Calculated properties

GGA-PBEsol gives YScAlN3 (Cm) an electron effective mass m* of 0.22 m_e.

GGA-PBEsol predicts that BaAg2HfTe4 (barium silver hafnium telluride) (Cmm2) (4 GPa) has an electron effective mass m* of 0.31 m_e.

GGA-PBE predicts that Hf3ZrSe8 (C2/m) (-1% biaxial strain in the (100) plane) (remark: doubtful) has an electron effective mass m* of 0.40 m_e.

Experiment gives Cd2SnO4 (phase not stated) an electron mass of 0.25 m_e (film, degenerate n-type, highest value among samples, infrared plasma reflectivity). r²SCAN predicts that Cd2SnO4 (cadmium tin oxide) (Imma) (lattice parameters set to Zn2SnO4 values) has an electron effective mass m* of 0.25 m_e.

GGA-PBEsol predicts that InAlSb2 (indium aluminum antimonide) (P-4m2) (under uniaxial strain of +1.6% in the [001] direction) has an electron effective mass m* of 0.04 m_e.

GGA-PBEsol gives InLiPI (R3m) (1 GPa) an electron effective mass m* of 0.40 m_e.

LAK gives AlSbO4 (P3121) an electron effective mass m* of 0.46 m_e.

GGA-PBE predicts that YAlO3 (yttrium aluminum oxide) (R32) (lattice parameters set to ScAlO3 values) (remark: doubtful) has an electron effective mass m* of 1.33 m_e.